Simulation summary

crystal & space group & system & functional & electron affinity [eV] \\
\hline
ordered Ca$_{2}$NBr$_{0.5}$I$_{0.5}$(11$\bar{2}$0) & No. 166 & thickness t = 5.6 Å & HISS+SOC & 2.1 \\